{"compound": "bare anatase TiO2(101)", "system": "surface Ti atom (bonded to 5 O, and to Cl of the adsorbate; 0.8 Å below the adsorbate-free surface's top heavy atom; one of 3 alike) beside intact adsorbed HfCl4, coverage 0.86 per nm²", "method": "r2SCAN+rVV10", "smallest bonded Ti–O distance [angstrom]": 1.84, "maximum Ti–O bond length [angstrom]": 2.01, "surface–adsorbate Ti–Cl bond length [angstrom]": 2.48}